Computed values

[PET-MAD-S 1.6+D3(BJ) (machine-learned potential)] indium(III) phosphide [R3̄m, rhombohedral]: elastic stiffness c44 = 24.83 GPa
[PET-OMat-S (machine-learned potential)] Ta3NbCo8 [R3m], +3% biaxial strain in the (0001) plane: cell volume per atom = 13.2 Å³/atom
[DFT-PBEsol] ZrSiC₂ [P3m1, trigonal], -1.6% biaxial strain in the (0001) plane: m_h* (harmonic average over directions) = 0.958 m0, E(ε) − E(0) = 7.245 meV per atom, average in-plane stress (σ_xx + σ_yy)/2 (tensile > 0) = -5.696 GPa
[DFT (r2SCAN)] LaAl₄ [I4/mmm, tetragonal]: density of states within about 0.2 eV of the Fermi energy = 0.483 states/eV per atom